DFT results

KCuSe (space group Cmcm), on the lattice of KCuS / r2SCAN+D3(BJ)-ATM / lowest optical phonon at the zone centre (negative if imaginary): 29.42 cm⁻¹ / mean electronic relative permittivity: 4.160 / long-wavelength refractive index (mean over directions): 2.039
Ag2ZnPbS4 (space group I-4), -1.5% (001) biaxial strain / r2SCAN / lowest optical phonon at the zone centre (negative if imaginary): 30.16 cm⁻¹
LaH2Br (space group R-3m), under 4.5 GPa pressure / HSE06+D3 / lowest optical phonon at the zone centre (negative if imaginary): 49.29 cm⁻¹
CdGa4Bi4Te (space group R3m), +3% biaxial strain in the (11-20) plane / PET-OMat-S+D3(BJ) (machine-learned potential) / lowest optical phonon at the zone centre (negative if imaginary): 21.03 cm⁻¹
Ge3Ga3Sb3SeS2 (space group P31m), under uniaxial strain of +2% in the [11-20] direction / MACE-MPA-0+D3(BJ) (machine-learned potential) / lowest optical phonon at the zone centre (negative if imaginary): 31.93 cm⁻¹
KLuTe2 (space group R-3m) / PBEsol / lowest optical phonon at the zone centre (negative if imaginary): 87.08 cm⁻¹
Sr6S5Se (space group C2/m), +0.75% (001) biaxial strain / HSE06 / lowest optical phonon at the zone centre (negative if imaginary): 93.90 cm⁻¹
V2Zn5In (space group C222) / PET-OMat-S (machine-learned potential) / lowest optical phonon at the zone centre (negative if imaginary): 57.74 cm⁻¹
NbV2N (space group C2/m) / PET-OMat-S (machine-learned potential) / lowest optical phonon at the zone centre (negative if imaginary): 189.4 cm⁻¹
La3YS6 (space group P3m1), (11-20) plane strained biaxially by -1.5%, remaining dimensions unchanged / PBEsol / lowest optical phonon at the zone centre (negative if imaginary): 62.39 cm⁻¹ / mean electronic relative permittivity: 7.619 / long-wavelength refractive index (mean over directions): 2.760
Ti2Mn2Ru (space group R-3m) / PBEsol / lowest optical phonon at the zone centre (negative if imaginary): 99.65 cm⁻¹
KRhS2 (space group R-3m) / PBEsol / lowest optical phonon at the zone centre (negative if imaginary): -91.04 cm⁻¹
Ge2Si7C (space group R3m) / r2SCAN / lowest optical phonon at the zone centre (negative if imaginary): 66.39 cm⁻¹
Rh3P3I5Br (space group P31m) / vdW-DF2 / lowest optical phonon at the zone centre (negative if imaginary): 39.62 cm⁻¹
β-V2O5, -2.4% (001) biaxial strain / HSE06+D3(BJ) / lowest optical phonon at the zone centre (negative if imaginary): 95.65 cm⁻¹
MoPAs (space group C2/m) / PET-MAD-S 1.6 (machine-learned potential) / lowest optical phonon at the zone centre (negative if imaginary): 143.4 cm⁻¹
AgRb2GaF6 (space group P-3m1) / PET-MAD-S 1.6 (machine-learned potential) / lowest optical phonon at the zone centre (negative if imaginary): 50.00 cm⁻¹
CuAu-type NbIr, under uniaxial strain of -0.5% in the [100] direction / r2SCAN / lowest optical phonon at the zone centre (negative if imaginary): 147.3 cm⁻¹
MgPd2Ag (space group P4/mmm) / PBEsol / lowest optical phonon at the zone centre (negative if imaginary): 123.0 cm⁻¹
NbPO5 (space group P4/nmm) / r2SCAN / lowest optical phonon at the zone centre (negative if imaginary): -27.54 cm⁻¹
Nb2Ti3Ir (space group R-3m) / HISS / lowest optical phonon at the zone centre (negative if imaginary): 101.5 cm⁻¹
LiScO2 (space group I41/amd) / PBEsol / lowest optical phonon at the zone centre (negative if imaginary): 150.0 cm⁻¹
TaRhCu4 (space group F-43m) / PBEsol / lowest optical phonon at the zone centre (negative if imaginary): 98.74 cm⁻¹ / electron-phonon coupling constant λ: 0.139 / electrons' mean free path at 300 K: 14.99 nm
L12 ZrRh3 (space group Pm-3m) / HSE03 / lowest optical phonon at the zone centre (negative if imaginary): 161.0 cm⁻¹
In5Sb3S3 (space group Pmm2) / r2SCAN / lowest optical phonon at the zone centre (negative if imaginary): 28.43 cm⁻¹
NbCuNi6 (space group Cmmm), under 4 GPa pressure / PBEsol / lowest optical phonon at the zone centre (negative if imaginary): 97.42 cm⁻¹
MoCo2 (space group Immm), +2% (001) biaxial strain / r2SCAN / lowest optical phonon at the zone centre (negative if imaginary): 144.8 cm⁻¹
SrSc2O4 (space group Pnma) / r2SCAN / lowest optical phonon at the zone centre (negative if imaginary): 91.51 cm⁻¹
RbIrTe2 (space group P-3m1) / PBEsol / lowest optical phonon at the zone centre (negative if imaginary): 62.00 cm⁻¹
Ga2Al3As2Sb3 (space group R3m), under 1.5 GPa pressure / r2SCAN / lowest optical phonon at the zone centre (negative if imaginary): 37.06 cm⁻¹
Al4PAs3 (space group R3m) / PBEsol / lowest optical phonon at the zone centre (negative if imaginary): 58.74 cm⁻¹ / mean electronic relative permittivity: 9.222 / mean lattice thermal conductivity at 300 K: 44.28 W/(m K) / lattice thermal conductivity across the c axis at 300 K: 48.52 W/(m K) / mean lattice thermal conductivity at 300 K with a single isotope of each element: 44.28 W/(m K) / long-wavelength refractive index (mean over directions): 3.037
MgCaTe2 (space group P4/mmm) / PBEsol (remark: doubtful) / lowest optical phonon at the zone centre (negative if imaginary): 45.57 cm⁻¹